DFT results

We ran transition-state theory on r²SCAN+rVV10 on one NH3 molecule in compacted SiO2 glass (bottleneck geometry for a single cell: centre to nearest atom of the empty glass 1.74 Å, ring composition 8 Si and 8 O, shortest guest–glass separation H···O 1.82 Å) (remark: not checked against measurements; the glass is a bond-switching model; one of the path's saddles is unconfirmed, so the barrier may be too low; a lower path may be missing; uncertain by an order of magnitude or more; a real film may be far more permeable) and found that its log10 permeability coefficient (mol m⁻¹ s⁻¹ Pa⁻¹) for that cell at 200 °C, dilute gas is -27.7, its log10 permeability coefficient (mol m⁻¹ s⁻¹ Pa⁻¹) for that cell at 400 °C, dilute gas is -24.3 and its log10 permeability coefficient (mol m⁻¹ s⁻¹ Pa⁻¹) for that cell at 900 °C, dilute gas is -20.8.
We ran DD-r²SCAN on a Ru dopant on a Ga site in ZB GaAs (overall spin moment 0 μB when the defect charge is +1, 1 μB when it is 0) (remark: such values missed their lab check) and found that its spectral width of the emission at T = 0 K (e⁻ capture, initial q = +1) is 0.12 eV and its 0 K emission peak width (FWHM) for capture of a VBM hole by the 0 charge state is 0.11 eV.
We ran r²SCAN+rVV10 on tetragonal (P42/nmc) HfO2 with N on 3.12% of the anion sites and F on 3.12% of the anion sites (relaxed lattice, Hf32O60N2F2 simulation cell) (remark: the tetragonal cell is distorted, and is tetragonal only on average) and found that its effective coordination number (ECN) of Hf is 6.7, its average length of bonds to Hf is 2.137 Å, its effective coordination number (ECN) of O is 3.4, its average length of bonds to O is 2.136 Å, its effective coordination number (ECN) of N is 4.0 and its average length of bonds to N is 2.129 Å.
When the reaction C=C + H2O → C(OH)-CH of one molecule with one C=C bond in amorphous carbon hydrogenated to 36 at.% H (model composition C96H54) (at one 1.34 Å bond picked for a low transition state, with the attacked C bonded to 3 C, and the double bond's other C to 1 H and 2 C at angles of 116° and 128° to the bond) is calculated with PBE0-D3(BJ) on r²SCAN+rVV10 geometries (remark: the glass is a bond-switching model), the computed E_LUMO − E_HOMO at Γ for the starting cell without the molecule is 4.30 eV, the computed reactant-state energy gap of the cell at the Gamma point (molecule alongside) is 4.32 eV, the computed gamma-point energy gap of the simulation cell at the TS geometry is 3.33 eV and the computed Eg (supercell, Γ, product state) is 4.29 eV.
We ran r2SCAN on a complex of a missing In atom and a N dopant on an O site in indium gallium zinc oxide (InGaZnO4) in P2/m (Ga and Zn ordered in rows, charge +4, C1 symmetry, local vibrational mode: the 5th highest of 5, mostly of atoms other than the defect's N) (remark: its lab check passed, but had no case like this; the structure may be metastable in r2SCAN; may lie within the host's longitudinal optical band) and found that its change in harmonic vibrational frequency on ¹⁵N labelling of the ¹⁴N atom of the defect is -1.9 cm⁻¹.
When EtOH adsorbed on bare Si(100), with buckled dimers (p(2×2)) (molecular adsorbate, areal density 0.85 nm⁻²) is calculated with ωB97M-V//r²SCAN+rVV10 (remark: the same calculation in r2SCAN+rVV10 missed its lab check), the ΔE_ads (negative means binding) is -1.44 eV.
We ran r²SCAN on HSE06 geometries on an interstitial H atom in C-type Y2O3 (charge 0, spin 1/2, about C3 symmetry, nucleus: O with 4 Y at 2.26 to 2.32 Å and 1 H at 2.51 Å, 2.51 Å from the atom with the most spin, mean of 3 alike) (remark: this charge is never the stable one) and found that its ¹⁷O quadrupole coupling constant is -1.04 MHz and its Voronoi spin population of the atom is 0.052 electrons.
When a random distribution of Si on the Ta sublattice of tantalum carbide (TaC) in Fm-3m (defect-to-lattice-site ratio 12.0:100, corresponding to 24% of the tantalum positions) is calculated with PBEsol, the crystallographic density Dx is 12.4 g/cm³ and the ΔV/V0 vs. the defect-free crystal with equal site count (uncertainty ≥ 0.5 percentage points) is -4.3 %.
We ran r²SCAN+rVV10 on an anatase cell of 8 TiO2 units with 5 of its titanium atoms replaced by tin (one quasirandom arrangement, vanishing stress tensor, sp. gr. P2) (remark: not checked against measurements) and found that its mean Ti–X distance (X = bonded atom) is 1.962 Å, its shortest Ti–ligand distance is 1.914 Å, its ECN of Ti is 5.9, its maximum displacement of titanium atoms from their ideal sites is 0.07 Å, its mean Sn–X distance (X = bonded atom) is 2.050 Å and its shortest Sn–ligand distance is 2.007 Å.
We ran ωB97M-V/C-PCM//B3LYP-D4 on the aqueous cleavage of the In-N bond of [In(OH)3-NH2]⁻ (a cluster model of InN in an alkali) by F⁻ (pathway with the entering group first bound to the metal, at 1 M etchant with 3 more explicit waters) (remark: this method missed its lab check; continuum solvation is poor at so high a charge; the metal has fewer neighbors than in many solids, so may react far more easily than its film; the metal may hold too few waters; ωB97M-V's barriers on metals are below measured ones) and found that its ΔG‡(25 °C, largest rise from reactants or any earlier minimum) is 22.1 kJ mol⁻¹ and its log10(k_Eyring/s⁻¹) per bond at 25 °C with 1 mol/L etchant is 8.9.
When the gas-phase dissociative electron attachment e⁻ + ZrCpBr2 → ZrBr2⁻ + Cp is calculated with r²SCAN-D4//ωB97X-D3(BJ) (remark: not checked against measurements; a ground state's spin is unsure), the thermochemical threshold at 0 K is 3.39 eV.
We ran HSE06 on HfO2 (polar orthorhombic, Pca2_1) co-doped with Y on 12.5% and Ti on 6.25% of cation sites, with charge-compensating vacancies on 3.12% of the O sublattice (fully relaxed, one Hf26Y4Ti2O62 special quasirandom structure (SQS), single-domain, x_1 along the long axis and x_3 along P, with P referenced to fluorite) (remark: not checked against measurements; the polar phase is strongly distorted) and found that its piezoelectric stress coefficient e33 is -0.58 C/m2, its piezoelectric stress coefficient e31 is -0.80 C/m2, its piezoelectric stress coefficient e32 is -0.57 C/m2, its piezoelectric stress coefficient e15 is -0.01 C/m2 and its piezoelectric stress coefficient e24 is 0.63 C/m2.